DFT results

| Compound | Symmetry | Case | Functional | Remark | Result |
|---|---|---|---|---|---|
| amorphous Ru₅₀Zr₅₀ (a-Ru₅₀Zr₅₀) | - | without spin | r2SCAN | not checked against measurements; a learned potential made the glass; rough, from one cell | bulk modulus 170 GPa |
| CuAl | C2/m | Mg atom occupying a Cu lattice site, the 2a Cu site, cell with β = 125° | r2SCAN + defect scattering theory | not checked against measurements; may not be converged with the cell's size | residual resistivity in the dilute limit (averaged over directions) 2.56 μΩ cm per at.%; residual resistivity in the dilute limit (along a) 2.86 μΩ cm per at.%; residual resistivity in the dilute limit (along b) 2.19 μΩ cm per at.%; residual resistivity in the dilute limit (along c) 2.48 μΩ cm per at.% |